Compound & Case & Theory & Remark & ¹⁷O QCC (C_Q) [MHz] \\
\hline
amorphous indium gallium oxide with an atomic In:Ga ratio of 1:1 & O atom (bonded to 2 In and 1 Ga at 1.87 to 2.12 Å), melt-quench model no. 8, without defects & r²SCAN with semicore states & such values missed their lab check; a learned potential made the glass & 6.29 \\